Calculated properties

shorted capacitor of tetragonal (P4mm) PbTiO3 (001) on SrO-ended SrRuO3(001) and under Ir(001), 17 cation planes thick, ending in TiO2, cubic perovskite SrRuO3 and fcc Ir strained to fit the film, abrupt single-domain model, polarized away from the top interface, planes counted from the interface that the polarization points away from
functional: r2SCAN+rVV10
remark: not checked against measurements
local cation–anion polar displacement normal to the interface at cation plane 1: 0.24 Å
local cation–anion polar displacement normal to the interface at cation plane 2: 0.38 Å
local cation–anion polar displacement normal to the interface at cation plane 3: 0.29 Å
local cation–anion polar displacement normal to the interface at cation plane 4: 0.39 Å
local cation–anion polar displacement normal to the interface at cation plane 5: 0.29 Å
local cation–anion polar displacement normal to the interface at cation plane 6: 0.38 Å